Computed values

a-InGaZnO4 (low density, 5.53 g/cc), Ga atom (bonded to 4 O; 3.83 Å from the defect) at interstitial H (charge -1; as H on metal; nearest metals In at 1.9 Å, In at 2.0 Å, Zn at 2.2 Å, Ga at 3.2 Å and Zn at 3.3 Å) by LAK on r2SCAN geometries (remark: such values missed their lab check; a learned potential made the glass; usually not the lowest form at this charge) -> ⁷¹Ga quadrupole coupling C_Q (eQV_zz/h) -12.3 MHz